DFT results

r2SCAN+rVV10 predicts that the (110) tetragonal Sr5As2OS surface [P4/mmm] (terminated by half a plane of Sr over Sr3As2OS) has an empty surface states below conduction bottom of 0.25 eV and a tensile surface stress averaged over directions of 0.8 N/m.
r2SCAN+rVV10 gives the (10-4) monoclinic KNdGeS4 surface [P21] (terminated by K (out of K2Nd2Ge2) over S, half a plane of K2Nd2Ge2, 3 S, S, 3 S, KNd2Ge2 (out of K2Nd2Ge2) and 3 S) (remark: 4f levels left out) an empty surface states below conduction bottom of 0.24 eV and a tensile surface stress averaged over directions of 0.0 N/m.